Formula & Space group & Functional & γ_surf [J/m^2] \\
\hline
Hf2 N1 Sc1(0001) & P3m1 & DFT-r2SCAN & 1.79 \\
As2 Be2 Ca1(201) & Pnma & r2SCAN+rVV10 & 0.86 \\